Simulation summary

| crystal | space group | theory | electron density of states mass [m_e] | effective density of conduction states at 300 K [per cm³] | distance to the next conduction band [eV] | hole mass [m_e] | hole density of states mass [m_e] | effective density of valence states at 300 K [per cm³] |
|---|---|---|---|---|---|---|---|---|
| KCdZn₂(BO₃)₂F | P3̄1c | r2SCAN | 0.47 | 8.1e+18 | 0.44 | 3.6 | 11 | 9.6e+20 |